Calculated properties

PBEsol run on Cu9AlIn2 (Immm) finished: density of states within about 0.4 eV of the Fermi level = 0.265 states/eV per atom, energy of mixing from Cu3Al and Cu3In in the Fm-3m structure = -1.581 meV/atom
r2SCAN+rVV10 run on BaSr2Cu (R3m), neutral Cu vacancy (V_Cu), simulation box of 28 atoms finished: density of states within about 0.4 eV of the Fermi level = 1.027 states/eV per atom